First-principles data

compound & system & functional & remark & result \\
\hline
amorphous ternary oxide containing gallium and zinc in a mole ratio of 1 to 5 & defects: none & LAK on r²SCAN geometries & such values missed their lab check; a learned potential made the glass & highest average absolute ⁶⁷Zn quadrupole coupling constant C_Q of 7 quenched models 23.6 MHz; 1σ inter-sample scatter of the mean ⁶⁷Zn NQCC magnitude, C_Q, over 7 quenched models 0.7 MHz; mean size of the quadrupole coupling C_Q of ⁷¹Ga, mean over 7 quenched samples 15.3 MHz; average magnitude of the ⁷¹Ga quadrupole coupling constant C_Q, minimum of 7 quenched samples 13.6 MHz; mean size of the quadrupole coupling C_Q of ⁷¹Ga, highest of 7 quenched samples 17.9 MHz; 1σ scatter of the mean absolute C_Q = e²qQ/h of ⁷¹Ga over 7 quenched samples 1.6 MHz \\
amorphous In-Ga-Zn-O (In:Ga:Zn = 10:1:1) & 6 Zn atoms, sample 6, generated by quenching, no defect introduced & HSE06 on r²SCAN geometries & such values missed their lab check; a learned potential made the glass & ⁶⁷Zn C_Q magnitude averaged over all sites 19.1 MHz; average absolute ⁶⁷Zn NQCC (C_Q) across the 4 sites bonded to 4 O atoms 20.4 MHz \\